compound, system, method, remark, final kinetic energy of the scattered He atom [eV], percentage of initial kinetic energy retained by the reflected helium [%], "θ_f (scattered He, from normal) [degrees]", θ_scat of reflected He (measured from the incident direction) [degrees]
clean (100)-oriented tungsten surface, "one impact of a neutral 25 eV He atom, incident along the normal, on a line that passes 1.87 Å from W at the top and 1.94 Å from W at the top, slab at 0 K", r²SCAN molecular dynamics, "not checked against measurements; one trajectory, not a mean", 22.95, 91.8, 5, 175